Simulation summary

When a substrate-free Hf0.5Zr0.5O2 film 5 cation layers thick, cut parallel to the (111) plane of the monoclinic P21/c crystal (Hf/Zr/Hf/Zr plane sequence, 1 O replaced per side per 49 Å² cell, with 2 F for every O removed) is calculated with r²SCAN+rVV10 (remark: not checked against measurements; the k-mesh can miss a band edge), the electron affinity from the bulk band edge for the surface with the higher vacuum level is 3.71 eV and the electron affinity from the bulk CBM at the surface with the lower vacuum level is 3.69 eV.
We ran r²SCAN+rVV10 on a substrate-free ZrO2 film 10 cation layers thick, cut parallel to the (011) plane of the monoclinic P21/c crystal (bare surfaces) (remark: not checked against measurements; the k-mesh can miss a band edge) and found that its depth of the bulk conduction band minimum below the mean vacuum level of the two faces is 2.13 eV.
We ran one-shot HSE06 on r²SCAN+rVV10 orbitals and geometries on a free-standing (112) film of 8 cation layers cut from tetragonal (P42/nmc) HfO2 (indexed on a 3.6 × 3.6 × 5.2 Å cell, with 1 × (O added as a peroxide) on each face per 36 Å² cell) (remark: not checked against measurements; the k-mesh can miss a band edge) and found that its electron affinity from the bulk band edge for the surface with the higher vacuum level is 2.98 eV and its electron affinity from the bulk CBM at the surface with the lower vacuum level is 1.92 eV.